Calculated properties

1. Pt (platinum) (space group No. 225), Y replacing Pt at the peak of the γ-surface path for a 1/6[11-2] displacement on (111): r2SCAN (remark: not checked against measurements) segregation energy at the site closest to the fault plane (negative = bound) -0.277 eV, Δγ per 1% of sites (dilute random solution estimate) -18.8 mJ/m²
2. substitutional In on a top-layer N site of the TiN(100) surface, In displaced from the lattice site after relaxation: RPBE on rescaled rev-vdW-DF2 geometries (remark: the same calculation in rev-vdW-DF2 missed its lab check on pure metals; run without spin, though it may be magnetic; reference state: run without spin, though it may be magnetic) impurity segregation energy, E(this site) − E(same site type 4.3 Å deep) -8.09 eV